r²SCAN predicts that the B11 AgTi(101) surface [P4/nmm] (outermost layer Ti, subsurface Ag) has a surface energy of 1.8 J/m2.
r²SCAN gives the (110) surface of TaMoC [P4/nmm] (ending in TaMoC over TaMoC) an outer atoms move out from slab middle (Ta) of -0.15 Å, an outer atoms move out from slab middle (Mo) of -0.06 Å and an outer atoms move out from slab middle (C) of 0.08 Å.